{"formula": "Fe3 Ge4 Mg2", "sg": "Fmmm, No. 69", "xc": "r2SCAN", "theoretical band gap [eV]": 0.00}